DFT results

According to r²SCAN+rVV10, GaB5N4P2 (P-6m2, no. 187) has an average volume per atom of 12.4 A^3/atom.

At the r2SCAN meta-GGA level, In6P3AsSb2 (P3m1, no. 156) shows a ΔHf of -0.28 eV atom⁻¹.

At the DFT (PBEsol) level, K2CeAg2S4 (C2/m, no. 12) ([001] axis strained by -4.5%, remaining dimensions unchanged) shows a harmonic mean of the directional hole effective masses of 1.008 m_e, a strain energy of 10.65 meV/atom and a uniaxial stress (tension positive) of -3.047 GPa.

According to HSE06 hybrid DFT, Cd2TaN3 (C2/m) has an a of 5.621 Å, a lattice parameter b of 9.768 Å, a cell parameter along the c axis of 5.795 Å, a crystal density of 9.909 g/cc, an average nearest-neighbor distance ⟨dNN⟩ of 2.175 Å and a β (conventional cell) of 109.4 deg.

According to LMBJ, PbBiAsO5 (P-1, no. 2) (remark: doubtful) has a harmonic mean of the directional hole effective masses of 1.516 m_e.

At the HSEsol level, AgCd2AlS4 (C2, no. 5) shows a calculated bandgap of 2.26 eV.

At the r2SCAN meta-GGA level, monoclinic yttrium oxide (at 5 GPa) shows a calculated bandgap of 4.65 eV. As measured, Y2O3 (Ia-3) at ambient pressure has a band gap of 5.6 eV (approximate).

At the GAM level, Ru6CoCu (Pm-3, no. 200) (remark: doubtful) shows a magnetic moment of 0.54 μB per atom.

At the r2SCAN meta-GGA level, Al4SiO8 (C2/m) (-3.6% biaxial strain in the (001) plane, other dimensions held) shows a harmonic mean of the directional hole effective masses of 4.343 m_e, a strain energy of 41.15 meV/atom and an average in-plane normal stress (+ tensile, − compressive) of -19.34 GPa.

According to SCAN, Hf2Ru3N5 (I4/mmm) (remark: doubtful: it includes the strain energy of another functional's geometry) has a ΔHf of -0.48 eV atom⁻¹.

At the PBE0@PBE level, In2GaAlO6 (Cm) (+1% biaxial strain in the (010) plane, other dimensions held) shows a calculated smallest direct gap of 4.127 eV.

At the WC level, Ga4Al4AsPSb6 (Cm) (at 6 GPa) shows a density of electronic states g(E) within roughly 0.4 eV on either side of the Fermi level of 0.053 states/eV per atom.

According to PBEsol+DMFT, Mn2Co3Zn (P-3m1, no. 164) has a largest local d moment surviving at long times in the paramagnet of 3.353 μB and a highest instantaneous on-site magnetic moment of the d electrons of 3.555 μB.

At the r2SCAN meta-GGA level, KBe2BO3F2 (R32, no. 155) (relaxed from the R32 structure) shows a relative total energy (R-3c phase taken as zero) of 0.00 meV/atom.

According to r2SCAN meta-GGA, Pb2Zn2SeTe3 (P-4m2, no. 115) (remark: doubtful: the gap is so narrow that the bands may be inverted) has a harmonic mean of the directional hole effective masses of 0.429 m_e.

According to HSE06 hybrid DFT, CaMg2Ag4 (I4/mmm, no. 139) (remark: doubtful: it includes the strain energy of another functional's geometry) has a ΔHf of -0.22 eV atom⁻¹.